Task: estimate the HSE06+D3 result for C2H6Zn (space group #14).
Answer: mean atomic volume 10.0 Å3/atom

Task: estimate the PBEsol+D3 result for CaMgSb (space group #139) (remark: doubtful: it includes the strain energy of another functional's geometry).
Answer: formation energy -0.78 eV atom⁻¹

Q: What does r²SCAN give for Cr4Zn2CAs (space group #164)?
A: The magnetic moment per atom is 1.29 μB/atom.

Task: estimate the MACE-MPA-0 (machine-learned potential) result for Sr2Pd3CuBi4 (space group #115) (under uniaxial strain of -2.4% in the [100] direction, other dimensions fixed).
Answer: ΔE vs. the undeformed cell 3.562 meV per atom and longitudinal stress in uniaxial tension (+) or compression (−) -1.872 GPa

Q: What does revTPSS give for La2Cu4GeSb3 (space group #115) (remark: doubtful)?
A: The density of electronic states g(E) within roughly 0.2 eV on either side of the Fermi level is 0.241 states/eV per atom.

Task: estimate the r2SCAN-L result for RuIn2 (space group #123).
Answer: density of electronic states g(E) within roughly 0.4 eV on either side of the Fermi level 0.489 states/eV per atom

Task: estimate the rev-vdW-DF2 result for TiIr4Ge3 (space group I4/mmm).
Answer: density of electronic states g(E) within roughly 0.2 eV on either side of the Fermi level 0.895 states/eV per atom

Task: estimate the r²SCAN result for Ti5Te4 (space group #87) (at a pressure of 1.5 GPa) (remark: doubtful: the average over energy may be far from the value at the Fermi level itself, and can even change the other way).
Answer: density of electronic states g(E) within roughly 0.2 eV on either side of the Fermi level 0.703 states/eV per atom